{"formula": "WMoSn", "sg": "I4/mmm", "case": "+1% biaxial strain in the (001) plane, other dimensions held", "xc": "rev-vdW-DF2", "density of states within about 0.2 eV of the Fermi level [states/eV per atom]": 0.360}
{"formula": "Re3Si4", "sg": "I4/mmm", "xc": "rSCAN", "density of states within about 0.2 eV of the Fermi level [states/eV per atom]": 0.389}